First-principles data

formula & symmetry & system & theory & remark & result \\
\hline
Ba₃SnTi₂O₉ & No. 123 & under 8 GPa pressure & DFT-PBE & doubtful & hole effective mass (harmonic mean over directions) 1.666 m₀ \\
SnHfO₃ & No. 148 & ε_biax = -3% in the (0001) plane & rev-vdW-DF2 & - & hole effective mass (harmonic mean over directions) 0.522 m₀; strain energy per atom 20.64 meV/atom; mean in-plane stress (negative in compression) -6.381 GPa \\
SrCaTi₂O₆ & No. 121 & ε_biax = -3% in the (001) plane & optB88-vdW & - & hole effective mass (harmonic mean over directions) 0.979 m₀; strain energy per atom 21.69 meV/atom; mean in-plane stress (negative in compression) -10.03 GPa \\
M'-YTaO4 & P2/c & at 7.5 GPa & BLYP & - & hole effective mass (harmonic mean over directions) 1.880 m₀ \\
PbCd₂SeTe₂ & No. 44 & - & DFT (r2SCAN) & - & hole effective mass (harmonic mean over directions) 0.686 m₀ \\
zinc blende aluminium arsenide & No. 216 & ε_biax = +1.6% in the (110) plane & DFT (r2SCAN) & - & hole effective mass (harmonic mean over directions) 0.262 m₀; strain energy per atom 5.773 meV/atom; mean in-plane stress (negative in compression) 2.529 GPa \\
SnSi₅C₆ & No. 8 & - & GFN1-xTB (tight binding) & - & hole effective mass (harmonic mean over directions) 0.889 m₀; GH 124.2 GPa; E_VRH 307.8 GPa \\
Na₂TaNbO₆ & No. 123 & strained +3.38% in shear between [001] and [100] & DFT-PBEsol & doubtful & hole effective mass (harmonic mean over directions) 1.652 m₀ \\
SnGeSi₈C₁₀ & No. 6 & strained +5.4% in shear between [001] and [010] & GFN1-xTB (tight binding) & - & hole effective mass (harmonic mean over directions) 1.335 m₀; strain energy per atom 10.69 meV/atom; shearing stress 5.483 GPa \\
RbAgIn₂Br₈ & No. 2 & - & DFT-PBE & doubtful & hole effective mass (harmonic mean over directions) 1.878 m₀ \\
Cu₂InGaO₄ & No. 164 & [11̄00] axis strained uniaxially by -1.2% & DFT-PBEsol & doubtful & hole effective mass (harmonic mean over directions) 2.901 m₀ \\
ditantalum pentoxide & No. 65 & - & GLLB-SC & - & hole effective mass (harmonic mean over directions) 2.583 m₀ \\